First-principles data

harmonic transition-state theory on rev-vdW-DF2 gives the reaction SiH3N(C(CH3)(NCH(CH3)2))(CH(CH3)2)* → SiH2N(C(CH3)(NCH(CH3)2))(CH(CH3)2)* + H* on Co/Si-terminated CoSi2(110) (remark: this method missed its lab check on barriers; a lower, chelated state may have been missed; it probably has a faster way to split) a log10 of the forward rate constant in s⁻¹ (200 °C) of 8.9, a log10 of the forward rate constant in s⁻¹ (300 °C) of 9.9 and a log10 of the forward rate constant in s⁻¹ (400 °C) of 10.6.

optB88-vdW on rev-vdW-DF2 geometries predicts that an ordered monolayer of the thiol C6HF5S (R-SH → RS* + ½ H2, R = pentafluorophenyl) on bare Ni(111) (remark: not checked against measurements; a small difference, which magnifies errors) has a reaction energy per added molecule (on going from 3.21 to 3.85 per nm², negative if favourable) of -1.5 eV.

PBEsol on HSE06 geometries predicts that Sc on Si's site next to a vacancy of C in 4H-SiC (P63mc) (4H polytype, charge 0, spin 1/2, on the hexagonal site of C and the quasi-cubic site of Si, about Cs symmetry, nucleus: Si with 3 C at 1.86 to 1.88 Å, with the most spin) has a net spin on the atom (in its Voronoi cell) of 0.276 electrons.

HSE06 ΔSCF gives a Ge atom (bonded to 2 Ge at 2.45 to 2.46 Å and 1 Si at 2.52 Å; 2.1 Å from the defect's centre; 6.3 Å into the Si0.5Ge0.5 from the interface) at a Ge vacancy (charge 0; 7.8 Å into the Si0.5Ge0.5 from the interface) in a stack of fully strained Si0.5Ge0.5 epilayer on (001)-oriented silicon (remark: atoms' shifts narrowly missed their lab check; one small model of the interface) a core-level Ge 2p binding-energy shift (relative to the mean line inside the Si0.5Ge0.5 without the defect) of -0.06 eV.

transition-state theory on HSE06-D3(BJ)//r2SCAN+rVV10 gives the reaction SiHCl3(g) → SiHCl2* + Cl* (dissociative adsorption; SiHCl2 goes to the P atom and Cl to the Si atom) at the two atoms of one dimer (bare Si and bare P) on 2×1-reconstructed Si(001), otherwise H-terminated (2.36 nm² cell) (remark: r2SCAN+rVV10 missed its lab check on barriers) a log10 of the rate of crossing the barrier in s⁻¹ (from the gas at 1 Torr, per free site, 400 °C) of 0.2, a log10 of the rate of crossing the barrier in s⁻¹ (from the gas at 1 Torr, per free site, 600 °C) of 0.4, a log10 of the rate of crossing the barrier in s⁻¹ (from the gas at 1 Torr, per free site, 800 °C) of 0.5, a log10 of the rate of crossing the barrier in s⁻¹ (from the gas at 1 Torr, per free site, 1000 °C) of 0.7, a log10 of the rate constant of crossing the barrier in s⁻¹ (from the adsorbed state, 400 °C) of 7.6 and a log10 of the rate constant of crossing the barrier in s⁻¹ (from the adsorbed state, 600 °C) of 8.5.

HSE06 gives Hg incorporated on the Hf sublattice in monoclinic hafnium oxide (charge -1, spin 1/2, about C1 symmetry, nucleus: O with 3 Hf at 2.14 to 2.21 Å and 1 Hg at 2.21 Å, 4.36 Å from the atom with the most spin) an isotropic ¹⁷O hyperfine coupling a of -28.1 MHz, an axial ¹⁷O hyperfine coupling b (A∥ = a + 2b) of -15.2 MHz, a quadrupole coupling eQVzz/h of ¹⁷O of -3.09 MHz, a field-gradient asymmetry η of 0.06, a net spin on the atom (in its Voronoi cell) of 0.089 electrons and a net s spin on the atom (in its PAW sphere) of 0.004 electrons.

PBE0-D3(BJ) on r2SCAN+rVV10 geometries gives the reaction Sr-O + H2 → Sr-H + H-O of one molecule with one Sr-O bond in SrTiO3 glass (at one 2.54 Å bond picked for a low transition state, with the attacked Sr bonded to 7 O, and the leaving O to 1 Ti and 3 Sr at angles of 100°, 104° and 146° to the bond) (remark: the same calculation in r2SCAN+rVV10 missed its lab check on reaction energies; a learned potential made the glass; other bonds change too; the search is unsure in glasses with a metal; reducing the cations instead may be far more favourable; the attacked bond doesn't fully break) a reaction energy (from the free gas and the empty glass, negative if favourable) of 0.03 eV.

r2SCAN with semicore states predicts that an In atom (bonded to 5 O at 2.09 to 2.41 Å) in amorphous InZnO_x (In/Zn = 1/5) (defect-free, quenched sample 6) (remark: such values missed their lab check, which had only other elements; a learned potential made the glass) has a quadrupole coupling C_Q of ¹¹⁵In of 208 MHz.

HSE06 on r2SCAN geometries gives an O atom (neighbours Ga at 1.83 Å (which has 4 O), Ga at 1.86 Å (3 O), Ga at 2.07 Å (5 O); 3.28 Å from the defect) at an O vacancy holding one H (charge 0; as H on metal; the missing O was bonded to 2 In and 1 Ga; nearest metals Ga at 2.0 Å, In at 2.0 Å, In at 2.1 Å, In at 3.7 Å and Ga at 3.7 Å) in amorphous In-Ga oxide (In:Ga = 1:1) (remark: not checked against measurements; a learned potential made the glass; it may ionize in a larger cell; this form is never the stable one in HSE06) an isotropic ¹⁷O hyperfine coupling of -104 MHz, a principal ¹⁷O hyperfine value (smallest in size) of -92.0 MHz, a principal ¹⁷O hyperfine value (middle in size) of -93.0 MHz and a principal ¹⁷O hyperfine value (largest in size) of -127 MHz.

r2SCAN+rVV10//rev-vdW-DF2 predicts that OH adsorbed on the MeCp-precovered Ir(211) surface (1.6 MeCp/nm²) (1.82 nm² cell) (remark: the same calculation in rev-vdW-DF2 missed its lab check on clean surfaces) has a formation energy (against H2O(g) and H2(g)) of -0.76 eV.

PBEsol ΔSCF on r2SCAN+rVV10 geometries gives a surface Si atom (bonded to 3 Si, and to F of the adsorbate; level with the adsorbate-free surface's top heavy atom) beside reacted NF3 (split into F2HN (with H from the slab, with no bond to the surface) and F (on Si)) on H–Si(110) (one Si–H bond per top-layer atom) (coverage 0.80 per nm²) (remark: other products may be lower) a core-level Si 2p3/2 binding energy (from the vacuum level of the adsorbate-free surface, calibrated to one measured line) of 105.15 eV and a core-level Si 2p3/2 binding-energy shift (relative to the substrate's own line) of 1.12 eV.

RPBE on r2SCAN geometries gives Pt_i diffusion in ditungsten carbide (P-31m) (remark: not checked against measurements) a migration barrier (within the (001) plane) of 1.54 eV, a migration barrier (in all three dimensions) of 2.52 eV and a solution energy at the highest saddle (against bulk Pt) of 6.08 eV.